First-principles data

According to r²SCAN-D4//ωB97X-D3(BJ), the gas-phase ion-pair formation e⁻ + Mo(CO)(PH3) → Mo(PH3)⁻ (as loosely held pieces) + CO⁺ + e⁻ (remark: not checked against measurements; a ground state's spin is unsure; the neutral has a lower form) has an Eth (thermochemical, 0 K) of 15.15 eV.
According to PBE0-D3(BJ)//ωB97X-D3(BJ), the gas-phase dissociative electron attachment e⁻ + Mn(EtCp)(OH) → Mn(EtCp)⁻ + OH (remark: not checked against measurements) has an Eth (thermochemical, 0 K) of 3.51 eV.
At the r²SCAN-D4//ωB97X-D3(BJ) level, the gas-phase dissociative electron attachment e⁻ + V(NtBu)I3 → VI3 + NtBu⁻ (remark: not checked against measurements; the double hybrid and the other functionals disagree) shows an Eth (thermochemical, 0 K) of 4.01 eV.
At the PBE0-D3(BJ)//ωB97X-D3(BJ) level, the gas-phase dissociative electron attachment e⁻ + SbH(iPr)2 → SbH(iPr) + iPr⁻ (remark: not checked against measurements) shows an Eth (thermochemical, 0 K) of 2.49 eV.
At the ωB97M-V//ωB97X-D3(BJ) level, the gas-phase dissociative electron attachment e⁻ + Fe(OAc)3 → Fe(OAc)2⁻ (rearranged) + OAc (remark: not checked against measurements) shows an Eth (thermochemical, 0 K) of 1.95 eV.
At the CCSD(T)//ωB97X-D3(BJ) level, the gas-phase dissociative ionization e⁻ + Sn(nBu)Cl2 → Sn(nBu)Cl⁺ + Cl + 2 e⁻ (remark: not checked against measurements) shows an Eth (thermochemical, 0 K) of 10.52 eV.
At the r²SCAN-D4//ωB97X-D3(BJ) level, the gas-phase ion-pair formation e⁻ + Sn(OEt)4 → Sn(OEt)3⁻ + OEt⁺ (rearranged) + e⁻ (remark: not checked against measurements) shows an Eth (thermochemical, 0 K) of 6.33 eV.
According to ωB97M-V//ωB97X-D3(BJ), the gas-phase dissociative ionization e⁻ + Hf(NMe2)3(OSiH3) → Hf(NMe2)2(OSiH3)⁺ + NMe2 + 2 e⁻ (remark: not checked against measurements) has an Eth (thermochemical, 0 K) of 9.78 eV.
At the ωB97M-V//ωB97X-D3(BJ) level, the gas-phase dissociative ionization e⁻ + Te(NHMe)(NEtMe) → Te(NHMe) + NEtMe⁺ (rearranged) + 2 e⁻ (remark: not checked against measurements) shows an Eth (thermochemical, 0 K) of 6.94 eV.
According to PBE0-D3(BJ)//ωB97X-D3(BJ), the gas-phase ion-pair formation e⁻ + Sb(OH)(OiPr)2 → Sb(OH)(OiPr)⁻ + OiPr⁺ (rearranged) + e⁻ (remark: not checked against measurements) has an Eth (thermochemical, 0 K) of 7.75 eV.
According to CCSD(T)//ωB97X-D3(BJ), the gas-phase dissociative electron attachment e⁻ + CuH(vtms) → CuH⁻ + SiMe3(vinyl) (vtms: vinyltrimethylsilane) (remark: not checked against measurements) has an Eth (thermochemical, 0 K) of 1.00 eV.
According to r²SCAN-D4//ωB97X-D3(BJ), the gas-phase dissociative ionization e⁻ + Ti(NCO)(NMe2)3 → Ti(NMe2)3⁺ + NCO + 2 e⁻ (remark: not checked against measurements) has an Eth (thermochemical, 0 K) of 10.42 eV.
At the CCSD(T)//ωB97X-D3(BJ) level, the gas-phase dissociative ionization e⁻ + Co(EtCp)H → CoH⁺ + EtCp + 2 e⁻ (remark: not checked against measurements) shows an Eth (thermochemical, 0 K) of 11.56 eV.
At the B2GP-PLYP-D3(BJ)//ωB97X-D3(BJ) level, the gas-phase dissociative ionization e⁻ + Ta(NMe2)2 → Ta(NMe2) + NMe2⁺ (rearranged) + 2 e⁻ (remark: not checked against measurements; spin-contaminated) shows an Eth (thermochemical, 0 K) of 9.81 eV.
According to CCSD(T)//ωB97X-D3(BJ), the gas-phase dissociative ionization e⁻ + WCp(NO) → W(NO) + Cp⁺ + 2 e⁻ (remark: not checked against measurements; some of this molecule's thresholds have a large triples correction; a ground state's spin is unsure) has an Eth (thermochemical, 0 K) of 12.72 eV.
At the CCSD(T)//ωB97X-D3(BJ) level, the gas-phase dissociative electron attachment e⁻ + NiCl2(OMe2) → NiCl(OMe2) + Cl⁻ (remark: not checked against measurements) shows an Eth (thermochemical, 0 K) of -0.32 eV.